First-principles data

* non-crystalline In–Ga–Zn oxide with [In]:[Ga]:[Zn] = 2:1:1, O atom (neighbours Zn at 1.93 Å (which has 4 O), In at 2.13 Å (5 O), In at 2.22 Å (6 O), In at 2.61 Å (5 O); 2.62 Å from the defect) at an O vacancy (charge +1; the missing O was bonded to 2 In and 2 Zn; nearest metals Zn at 1.8 Å, Zn at 1.9 Å, In at 2.0 Å, In at 2.4 Å and Ga at 3.7 Å): HSE06 on r2SCAN geometries (remark: not checked against measurements; a learned potential made the glass; it may ionize in a larger cell; this form is never the stable one in HSE06) contact hyperfine parameter for O-17 -100 MHz, ¹⁷O hyperfine tensor eigenvalue closest to zero -87.0 MHz, ¹⁷O hyperfine tensor eigenvalue of second-largest magnitude -88.0 MHz, largest-magnitude principal value of the ¹⁷O hyperfine tensor -125 MHz
* Ge dangling bond backed by two Si and one Ge near the interface of SiO2 on relaxed Si0.25Ge0.75(001), 0.9 Å from interface 1 on the Si0.25Ge0.75 side: HSE06 hybrid DFT (remark: one site in one model; shallow levels aren't counted) equilibrium charge state with E_F = E_VBM of Si0.25Ge0.75 0.00 e, stable defect charge state at E_F = E_C of Si0.25Ge0.75 -1 e
* Co_2 adsorbed on 4H-SiC(0001) precovered with 1 ML of H (one atop each topmost Si), minimum-energy geometry found, adsorbate–surface reaction allowed: rev-vdW-DF2 (remark: the same calculation in r2SCAN+rVV10 missed its lab check; it reacts with the surface, and a lower structure may well be missing) energy gain per atom on clustering of isolated adatoms (positive if clustering is favourable) 0.41 eV, E_form per atom (vs. bulk metal) 2.10 eV, energy released per atom on forming the adsorbed cluster from free gas-phase atoms (positive if exothermic) 3.07 eV
* aqueous cleavage of the Si-Ge bond of Si(OSiH3)(GeH3)2-GeH3 (a cluster model of SiGe under its native oxide) by HF, associative pathway, 3 additional explicit waters, etchant concentration 1 mol/L: LC-ωPBE-D3(BJ)/SMD//B3LYP-D4 (remark: this method missed its lab check) ΔG of the reactant complex vs. separated reactants (25 °C) 27.2 kJ mol⁻¹, Gibbs energy change at 25 °C on going from the separated reactants to transition state 1 (Si-F formation accompanied by 2 H transfers) 65.0 kJ mol⁻¹, Gibbs free energy of the intermediate (adduct) relative to the separated reactants at 25 °C 64.3 kJ mol⁻¹, Gibbs free energy of TS2 (Si–Ge bond cleavage with H transfer) relative to the separated reactants at 25 °C 95.7 kJ mol⁻¹, Gibbs energy ΔG of the post-reactive complex relative to the reactants at infinite separation (25 °C) -47.2 kJ mol⁻¹
* the reaction CN* → C* + N* on Rh(111) precovered with 4.0 C per nm², 1.01 nm² cell: harmonic transition-state theory on rev-vdW-DF2 (remark: this method missed its lab check on clean surfaces' barriers; the layer rearranges into a higher form than its reference, and a lower one may exist) log10 of the forward rate constant in s⁻¹ at 200 °C -6.9, log10 of the forward rate constant in s⁻¹ at 300 °C -3.7, log10 of the forward rate constant in s⁻¹ at 400 °C -1.4
* the reaction SiHF3* → SiF3* + H* on Si-terminated hexagonal MoSi2(10-11): RPBE//rev-vdW-DF2 (remark: not checked against measurements) Δ_rE for separately adsorbed species -0.33 eV
* bulk SiGe (F-43m) in which Sb substitutes for 6.25% of the Ge (N_Sb = 1.5×10²¹ cm⁻³), non-SOC calculation, ordered alloy host at its undoped r2SCAN lattice constants, periodic neutral impurity array: r2SCAN meta-GGA (remark: not checked against measurements; the sampled k-points may miss some valleys) Fermi energy measured from the bottom of the conduction band in the dopant-free host with as many added electrons and a uniform neutralizing background 0.361 eV
* CHCO(ads) on Mo(111): RPBE//rev-vdW-DF2 (remark: the same calculation in rev-vdW-DF2 missed its lab check) ΔE_f (vs. CH4(g), H2O(g), H2(g)) 2.11 eV
* non-crystalline In–Ga–Zn oxide with [In]:[Ga]:[Zn] = 5:1:6, O atom (bonded to 2 In and 2 Zn; 3.93 Å from the defect) at an O vacancy holding one H (charge +1; as H on metal; the missing O was bonded to 1 In and 3 Zn; nearest metals Zn at 1.8 Å, In at 2.1 Å, Zn at 2.4 Å, Zn at 2.4 Å and In at 3.6 Å): r2SCAN meta-GGA (remark: such values missed their lab check; a learned potential made the glass) C_Q(¹⁷O) -3.08 MHz, η (EFG) 0.15
* a-HfO2/a-SiO2 stack (model 2), Si atom (bonded to 4 O at 1.60 to 1.64 Å; 5.7 Å into the amorphous SiO2 from the interface) in a stack: PBEsol ΔSCF on HSE06 geometries (remark: atoms' shifts narrowly missed their lab check; one small model of the interface; the frozen core made Si's shifts 12% too large in test molecules) ΔBE(Si 2p) vs. the amorphous SiO2 interior mean 0.20 eV, initial-state contribution to the Si 2p core-level shift relative to the mean line inside the amorphous SiO2 0.20 eV, final-state contribution to the Si 2p core-level shift relative to the mean line inside the amorphous SiO2 0.00 eV
* cleavage of the Si–Ge bond by aqueous F⁻ in the Si(GeH3)(OH)2-GeH3 cluster model of SiGe, associative pathway, 3 additional explicit waters, etchant concentration 1 mol/L: ωB97M-V/SMD//B3LYP-D4 (remark: this method missed its lab check; the change with temperature is unreliable; ωB97M-V's barriers for Ge and SiGe are far above those from measured etch rates) overall free-energy barrier ΔG‡ (80 °C, largest climb from the reactants or any earlier minimum) 52.4 kJ mol⁻¹, common logarithm of the transition-state theory (TST) rate per bond per second in 1 molar etchant at 80 °C 5.1
* non-crystalline In–Ga–Zn oxide with [In]:[Ga]:[Zn] = 3:1:1, O atom (bonded to 2 In and 2 Zn at 1.95 to 2.18 Å), sample 3, generated by quenching, no defect introduced: LAK on r2SCAN geometries (remark: such values missed their lab check; a learned potential made the glass) C_Q(¹⁷O) -1.99 MHz
* shorted metal/GaN/metal structure ((0001)-oriented wurtzite film, Ti(0001) electrodes), 8 cation planes thick, hcp Ti strained to fit the film, single domain: PBEsol on r2SCAN+rVV10 geometries (remark: not checked against measurements; an electrode reconstructed; an interface reacted; carriers spilled into the film in r2SCAN+rVV10, so barriers and fields reflect a pinned band edge, not the interface) out-of-plane electric field E_film (negative if opposed to the polarization P) 6.4 MV/cm
* O vacancy near the SiO2/Si0.75Ge0.25(001) interface, Si0.75Ge0.25 coherently strained to Si, 5.7 Å into the amorphous SiO2 from interface 1, total charge 0, reaction: Si-Si + H2O → Si-OH + H-Si: HISS (remark: one path at one site in one model; not checked against measurements) energy of the initial state with respect to the neutral site plus free H2O -0.23 eV, apparent activation energy relative to the separated neutral site and gas-phase H2O 0.96 eV, energy of the reaction-path end point relative to the neutral site and H2O at infinite separation -2.43 eV
* MoO2Cl2 + BCl3 → MoO(BCl2O)Cl3 (addition, gas phase): ωB97X-D3(BJ) q_Hirshfeld(Mo) in the product 0.88 e, q_Hirshfeld(B) in the product 0.20 e
* the reaction SiOC(CF3)(CHC(CF3)(O))* → hfac* + Si* on Cu(111), hfac: hexafluoroacetylacetonate: r2SCAN+rVV10//rev-vdW-DF2 (remark: not checked against measurements) Δ_rE for separately adsorbed species 0.48 eV
* amorphous Al2O3 surface bearing 7.2 OH groups per nm², reaction O-[C4H12NSi]* + Mo(NMe2)4 → O-Mo(NMe2)3* + [C4H12NSi]NMe2 (Mo(NMe2)4 = tetrakis(dimethylamido)molybdenum) at a full inhibitor layer of bis(dimethylamino)dimethylsilane (bound by SiMe2(NMe2)2 + H* → SiC4H12N* + C2H7N; 1.8 per nm²), less one molecule per cell,, 10 Pa gas pressure, 1.11 nm² cell: transition-state theory on optB88-vdW//r2SCAN+rVV10 (remark: not checked against measurements; from a constrained structure, not a true saddle; its electronic state is in doubt; one patch of a glass that a learned potential made; the slab has a lower form; the true top may be higher; with estimated vibrations) log k (base 10, k in s⁻¹) for the surface reaction from the adsorbed state at 250 °C -11.9
* the aqueous equilibrium [Ga(C6H4O2)(H2O)4]⁺ + C6H4O2²⁻ ⇌ [Ga(C6H4O2)2(H2O)]⁻ + 3 H2O, ligand, in any protonation state: catecholate: ωB97M-V/SMD//B3LYP-D4 with no outer waters (remark: this method missed its lab check; the method's mean absolute error on like measurements is 8.1 log units) log stability constant (log₁₀ K) at 25 °C 34.8, ΔG° of reaction at 25 °C -198.7 kJ mol⁻¹
* formation of FeI(CO)2⁺ by gas-phase elimination of atomic I from the rearranged molecular ion FeI2(CO)2⁺: ωB97M-V//ωB97X-D3(BJ) (remark: not checked against measurements; spin-contaminated) dissociation energy at 0 K 1.15 eV
* zirconium(IV) silicate (ZrSiO4) in I41/amd, No. 141, zirconium-site vacancy, charge +1, spin 1/2, about C1 symmetry, nucleus: O with 1 Si at 1.60 Å and 2 Zr at 2.15 to 2.30 Å, 2.76 Å from the atom with the most spin: DD-PBE0 on HSE06 geometries (remark: the state is in doubt) isotropic part of the ¹⁷O hyperfine tensor -1.23 MHz, oxygen-17 anisotropic hyperfine constant b, defined by A∥ = a + 2b -4.18 MHz, ¹⁷O quadrupole coupling constant -2.81 MHz, local spin population from Voronoi analysis 0.021 electrons
* atomic I adsorbed on Si-terminated, (111)-oriented C54-TiSi2 precovered with 15.4 × 10¹⁴ Si atoms/cm², cell cross-section 1.36 nm^2: r2SCAN+rVV10//rev-vdW-DF2 (remark: the same calculation in rev-vdW-DF2 missed its lab check on clean surfaces; the surface itself rearranges; the layer rearranges into a lower form than its reference; the layer is metastable) E_ad (negative = bound) -2.92 eV, adsorption energy difference from the bare surface (positive if weaker) -0.47 eV
* gaseous Sn(OtBu)2, name: bis(tert-butoxo)tin: ωB97X-D3(BJ) Sn Hirshfeld charge 0.47 e, least positive Hirshfeld charge on one tert-butoxo ligand -0.26 e, most positive Hirshfeld charge on one tert-butoxo ligand -0.21 e
* gaseous CH3BCl5NSi (SMILES CN(B(Cl)Cl)[Si](Cl)(Cl)Cl), from the crystal with space group P21/m, 2 formula units per primitive cell: rev-vdW-DF2 μ 1.91 D, minimum harmonic wave number 38 1/cm, mean B-Cl bond length 1.766 Å, mean Si-Cl bond length 2.041 Å, mean B-N bond length 1.416 Å, mean Si-N bond length 1.751 Å
* a-InGaZnO4 slab with a surface OH concentration of 6.9 per nm², reaction O-GaCl2* + H2O → O-GaCl(OH)* + HCl (co-reactant's ligand exchange; following O-H* + GaCl3 → O-GaCl2* + HCl; the grafted Ga is bonded to one O and one OH of the surface), slab area 1.16 nm² per cell: r2SCAN+rVV10 (remark: one patch of a glass that a learned potential made) zero-point vibrational energy (ZPVE) correction to the barrier from the adsorbed state -0.15 eV, vibrational zero-point contribution to the saddle-point energy relative to the reactants at infinite separation -0.04 eV, ZPE correction to E_ads (before reaction) 0.12 eV, vibrational zero-point energy of the separated products relative to the separated reactants -0.07 eV
* clean Si(111)-2×2 with adatoms, reaction SnH4(g) → SnH3* + H* (dissociative adsorption; SnH3 goes to the Si adatom and H to the Si rest atom) at an adatom and the nearest rest atom (bare Si and bare Si), 1.54 nm² cell: HSE06-D3(BJ)//r2SCAN+rVV10 (remark: not checked against measurements; other bonds change too; the product isn't quite the equation's) energy change on going from the separated reactants to the product -1.42 eV
* non-crystalline In–Ga–Zn oxide with [In]:[Ga]:[Zn] = 2:1:3, In atom (bonded to 5 O; to 6 O without the defect; 2.09 Å from the defect) at an O vacancy (charge +2; the missing O was bonded to 1 In, 1 Ga and 2 Zn; nearest metals Zn at 1.8 Å, In at 2.1 Å, Zn at 2.5 Å, Ga at 2.7 Å and Zn at 3.1 Å): LAK on r2SCAN geometries (remark: such values missed their lab check, which had only other elements; a learned potential made the glass; includes a lasting rearrangement of the glass) quadrupole coupling constant C_Q of ¹¹⁵In 86 MHz
* gas-phase dissociative ionization e⁻ + TaMeCl3 → TaCl3 + CH3⁺ + 2 e⁻: ωB97M-V//ωB97X-D3(BJ) (remark: not checked against measurements; a ground state's spin is unsure; spin-contaminated) 0 K thermochemical threshold energy 12.53 eV
* fluorinated monoclinic ZrO2(-111), with 18.0 F per nm², reaction Zr(C2H5)2* + F* + Zn(C2H5)2(g) → Zr(C2H5)3* + ZnF(C2H5)(g) at a top Zr atom (originally bonded to already come out onto the surface, 6.4 Å from its site, and has 6 F), in a rebuilt form of the surface, 1.33 nm² cell: HSE06-D3(BJ)//r2SCAN+rVV10 (remark: not checked against measurements; includes a rearrangement of the surface; the surface has many rebuilt forms, and lower ones may exist; the surface is metastable, as it has a lower form) ligand uptake energy (negative = exothermic) 1.37 eV
* H-covered pseudomorphic Si0.5Ge0.5(001)-2×1 with the in-plane lattice of Si, film strain −2.0%, reaction H* + H* → H2(g) (recombinative desorption) at the two atoms of one dimer (Si-H and Ge-H), periodic surface cell, 2.36 nm²: HSE06-D3(BJ)//r2SCAN+rVV10 with a ωB97M-V cluster correction (remark: not checked against measurements; one random arrangement of the alloy; other bonds change too; the surface rearranged as it relaxed) energy of reaction to the separated products 1.86 eV, ΔE_rxn (adsorbed products, before desorption) 1.76 eV, E_des of the gaseous product 0.09 eV
* Gd-doped layered hexagonal GaN (16.7% of cation sites, layers held flat), Ga40Gd8N48 SQS supercell, one configuration, coherent with wurtzite (0001) at +2% biaxial strain: r2SCAN meta-GGA (remark: not checked against measurements) relative energy (wurtzite film = 0) 375.9 meV per formula unit
* an adatom of Ti on the Se face on free-standing monolayer MoSSe (Janus 2H): dielectric-dependent range-separated hybrid r2SCAN (remark: the same atoms are lower as another defect; such values missed their lab check) E(0/+) - E_VBM 1.50 eV, E_CBM - E(0/+) 1.09 eV, ε(+1/0) vs. vacuum -4.84 eV, E(-/0) - E_VBM 2.38 eV, E_CBM - E(-/0) 0.21 eV, ε(0/-1) vs. vacuum -3.95 eV
* orthorhombic Hf0.5Zr0.5O2 thin film between (111)-oriented TiN electrodes, with 5.6 additional oxygen atoms per square nanometer, O atom (bonded to 2 Hf at 2.10 to 2.20 Å and 2 Ti at 2.23 to 2.41 Å; 2.3 Å from the defect's centre; 1.5 Å into the orthorhombic Hf0.5Zr0.5O2 from the electrode's outer plane that the polarization points towards) at a Ti vacancy (in the electrode's outer plane that the polarization points towards) in a stack: r2SCAN ΔSCF (remark: atoms' shifts narrowly missed their lab check; one small model of the interface; the oxide has a head-to-head domain wall) O 1s CLS vs. the same atom with the defect absent -0.48 eV